Simulation summary

Cr₂Ta₂O₁₁ in #166 by r2SCAN with the gap of HSE06, with independent particles → thin-film extinction coefficient (k) at λ = 365 nm 0.07, n (film, λ = 365 nm) 2.72